Simulation summary

| crystal | space group | case | functional | remark | result |
|---|---|---|---|---|---|
| amorphous In-Ga-Zn-O (In:Ga:Zn = 1:1:4) | - | O atom (bonded to 2 In and 1 Zn; to 2 In and 2 Zn without the defect; 2.97 Å from the defect) at interstitial H (charge +1; as a hydroxyl; nearest metals Zn at 2.3 Å, Ga at 2.5 Å, Zn at 2.5 Å, In at 2.6 Å and Zn at 2.9 Å) | r2SCAN | not checked against measurements; a learned potential made the glass; includes a lasting rearrangement of the glass; without the cell's charged background, about 0.2 eV higher per unit of positive charge; with the core hole its sign may differ | initial-state chemical shift of the O 1s binding energy from its mean in the defect-free film -0.16 eV; defect-induced initial-state shift in the O 1s binding energy of the same atom -0.20 eV |
| reaction [Zr(OH)4(H2O)2] + Cl⁻ + H⁺ ⇌ [ZrCl(OH)3(H2O)2] + H2O in aqueous solution | - | - | ωB97M-V/SMD//B3LYP-D4 with 12 explicit outer waters plus a DLPNO-CCSD(T) correction found without them | not checked against measurements, and ωB97M-V/SMD's mean absolute error on binding constants is 1.8 log units | log_10 K (25 °C) 4.1 |
| halite-type GaN with gadolinium replacing 4.17% of the host cations | - | zero stress, one Ga46Gd2N48 special quasirandom structure (SQS) | r2SCAN+rVV10 | this method missed its lab check | relative energy with respect to the wurtzite phase 831.7 meV per formula unit |
| gas-phase dissociative electron attachment e⁻ + GaMe(NEt2) → Ga(NEt2) + CH3⁻ | - | - | PBE0-D3(BJ)//ωB97X-D3(BJ) | not checked against measurements | 0 K thermochemical threshold energy 1.19 eV |
| Al2Cu | I4/mcm, No. 140 | free-standing (100) nanofilm (thickness 2.9 nm), 29-layer slab, Al-terminated on both sides, outermost Al–Al interlayer spacing 1.09 Å before relaxation, transport along [001] at 300 K | PBEsol on rescaled r2SCAN geometries | not checked against measurements | Sharvin conductance per unit width 34.1 G₀/nm; conductance per unit cross-section in the ballistic limit 0.910 ×10¹⁵ S/m²; Sharvin conductance per unit area relative to the bulk value 0.796; σ/σ_bulk in the constant relaxation time approximation with τ = τ_bulk 0.653 |
| a-In-Zn-O (cation ratio In:Zn = 1:5) | - | Zn atom (bonded to 5 O; 2.73 Å from the defect) at interstitial H (charge +1; as a hydroxyl; nearest metals Zn at 2.4 Å, Zn at 2.4 Å, Zn at 2.6 Å, Zn at 2.7 Å and Zn at 2.7 Å) | r2SCAN | not checked against measurements; a learned potential made the glass; without the cell's charged background, about 0.2 eV higher per unit of positive charge; with the core hole its sign may differ | initial-state chemical shift of the Zn 1s binding energy from its mean in the defect-free film -0.21 eV; defect-induced initial-state shift in the Zn 1s binding energy of the same atom 0.29 eV |
| C | Fd-3m | Cl on C's site, charge -2, spin 1/2, about Cs symmetry, nucleus: C with 4 C at 1.53 to 1.59 Å, 4.56 Å from the atom with the most spin | r2SCAN on HSE06 geometries | - | net unpaired spin inside the atomic Voronoi polyhedron 0.011 electrons |
| reaction Ru(tmm)(CO)3* → Ru(tmm)(CO)2* + CO* on Ru/Si-terminated CsCl-type RuSi(110) | - | tmm: trimethylenemethane | r2SCAN+rVV10//rev-vdW-DF2 | the same calculation in rev-vdW-DF2 missed its lab check; the saddle is mainly another motion than the bond's breaking | activation barrier relative to the adsorbed reactant 0.79 eV; transition-state energy relative to the gas-phase reactant 0.17 eV |
| AlPt | P213, No. 198 | migration of a lattice Pt atom into a neighboring V_Pt site, jump distance 3.02 Å, fractional displacement (0.19, -0.31, 0.5) | RPBE + a wind-force scattering model | the same calculation in r2SCAN missed its lab check; its sign is often wrong in transition metals | electron-wind coefficient K = Z*_wind ρ for current along the jump (negative for a push along the electron flow) -402 uOhm cm |
| Hf0.5Zr0.5O2 (polar orthorhombic Pca2₁) doped with Sc on 6.25% of the cation sublattice and charge-balanced by vacancies on 1.56% of O sites | - | biaxially strained (+2%) (001) film, one Hf15Zr15Sc2O63 special quasi-random supercell, monodomain state, direction 1 the long axis and direction 3 the polar axis, with P measured from fluorite | r2SCAN+rVV10 | - | clamped-ion contribution to the piezoelectric constant e33 0.56 C m⁻²; internal-strain contribution to the piezoelectric constant e33 -2.49 C m⁻²; elastic stiffness coefficient C33, clamped-ion contribution 415 GPa |
| gas-phase dissociation SiCl4(NHMe2)⁻ → SiCl3(NHMe2) + Cl⁻ | - | - | ωB97M-V//ωB97X-D3(BJ) | not checked against measurements | E_diss at 0 K 1.40 eV |
| layered hexagonal (held flat) AlN with Lu on 33.3% of the cation sites | - | clamped to the wurtzite phase's (0001) plane at -2% biaxial strain, one quasi-random Al32Lu16N48 cell | r2SCAN+rVV10 | - | average QTAIM atomic charge of Al 2.50 e; average QTAIM atomic charge of Lu 1.90 e; average QTAIM atomic charge of N -2.30 e |
| adlayer of iPr-dad on Al/Co-terminated CoAl(110) | - | 1.6 nm² cell, iPr-dad: 1,4-diisopropyl-1,4-diazabutadiene | r2SCAN+rVV10//rev-vdW-DF2 | not checked against measurements; the slab's lower magnetic state isn't used | average chemisorption or physisorption energy per adsorbate at 0.6 per nm², negative if bound -3.46 eV; average chemisorption or physisorption energy per adsorbate at 1.3 per nm², negative if bound -3.50 eV; average chemisorption or physisorption energy per adsorbate at 1.9 per nm², negative if bound -3.16 eV |
| short-circuited capacitor of tetragonal P4mm KNbO3(001) with TiC(001) electrodes | - | 16 cation planes thick, ending in NbO2 below and KO above, rock-salt TiC strained to fit the film, abrupt single-domain model | r2SCAN+rVV10 | not checked against measurements; the electrode is strained by up to 8.1%; sensitive to the k-mesh; carriers spilled into the film in r2SCAN+rVV10, so barriers and fields reflect a pinned band edge, not the interface | average electron barrier of the two contacts, poled up minus poled down -0.07 eV |
| In2O3 in the amorphous state | - | In atom (bonded to 5 O; 3.17 Å from the defect) at interstitial H (charge -1; as a hydroxyl; nearest metals In at 2.5 Å, In at 2.5 Å, In at 2.6 Å, In at 2.8 Å and In at 2.8 Å) | r2SCAN | such values missed their lab check, which had only other elements; a learned potential made the glass; it may ionize in a larger cell; metals trap two of the electrons, and in HSE06 such forms are almost never as stable as charge +1; includes a lasting rearrangement of the glass | ¹¹⁵In quadrupole coupling C_Q (eQV_zz/h) 155 MHz; quadrupolar asymmetry parameter ηQ 0.61 |
| gaseous B(SiH3)3⁺ | - | doublet, rearranged, cation of: tris(silyl)borane | ωB97X-D3(BJ) | - | d_min(B–Si) 1.876 Å |